First-principles data

ZnGaAl<sub>6</sub> (space group Fm-3m) by r2SCAN -> average volume per atom 15.8 Å^3/atom